First-principles data

calcium orthostannate (Ca2SnO4) (Pbam, no. 55) (biaxially strained by +3% in the (010) plane, cell otherwise fixed) was studied in LAK, where its energy relative to the unstrained cell equals 20.87 meV/atom and its mean in-plane stress, positive in tension equals 8.289 GPa.
Pb3GeO8 (P2, no. 3) (biaxially strained by -4.5% in the (001) plane, cell otherwise fixed) was studied in r2SCAN meta-GGA (remark: doubtful), where its energy relative to the unstrained cell equals 62.07 meV/atom.
Within SCAN+rVV10, triiron aluminide (Fe3Al) (Fm-3m, no. 225) (biaxially strained by -2% in the (111) plane) (remark: doubtful) is found to have an energy relative to the unstrained cell of 8.102 meV/atom and a mean in-plane stress, positive in tension of -7.305 GPa.
Within r2SCAN meta-GGA, strontium pyroniobate (Sr2Nb2O7) (Cmc2_1, no. 36) (-3% [100] uniaxial strain) (remark: doubtful) is found to have an energy relative to the unstrained cell of 8.396 meV/atom.
Within DFT (PBEsol), MgHf2Ni9 intermetallic (P4/mmm, no. 123) (biaxially strained by +0.8% in the (001) plane) (remark: doubtful) is found to have an energy relative to the unstrained cell of 1.182 meV/atom.
carbon (C) (R-3m, no. 166) (+1.2% shear deformation between [1-100] and [11-20]) was studied in GFN1-xTB (tight binding) (remark: doubtful: the cell may not be fully relaxed), where its energy relative to the unstrained cell equals 1.601 meV/atom and its shear stress equals 4.942 GPa.
Co4NiCu5 intermetallic (Cm, no. 8) (biaxially strained by +2.4% in the (100) plane, cell otherwise fixed) was studied in PET-OMat-S (machine-learned potential), where its energy relative to the unstrained cell equals 14.29 meV/atom and its mean in-plane stress, positive in tension equals 7.963 GPa.
Ba2IrO4 (I4/mmm) (+1.6% biaxial strain in the (100) plane, other dimensions held) was studied in r2SCAN meta-GGA (remark: doubtful), where its energy relative to the unstrained cell equals 6.413 meV/atom.
Within DFT (PBEsol), YRu3Si2 (P6/mmm) (-2% biaxial strain in the (10-10) plane) is found to have an energy relative to the unstrained cell of 13.32 meV/atom and a mean in-plane stress, positive in tension of -7.090 GPa.
Within DFT-LDA, HRhS2 (Pmn2_1, no. 31) (biaxially strained by +1.6% in the (010) plane) is found to have an energy relative to the unstrained cell of 4.314 meV/atom and a mean in-plane stress, positive in tension of 3.045 GPa.
Within MACE-MPA-0 (machine-learned potential), BaSbAs (P21/m) (-0.5% uniaxial strain along [001]) is found to have an energy relative to the unstrained cell of 0.126 meV/atom and a uniaxial stress, positive in tension of -0.218 GPa.
Within r²SCAN+D3(BJ), Hf2ZrSe4Te2 (P-3m1, no. 164) (biaxially strained by +1.5% in the (0001) plane) is found to have an energy relative to the unstrained cell of 4.068 meV/atom and a mean in-plane stress, positive in tension of 1.694 GPa.